Calculations on a +2%-strained surface of NC–Si–O–Si–H dimers with GGA-PBE yield an energy cost of strain and steric crowding of 0.23 eV per dimer and an E_ion of 6.66 eV.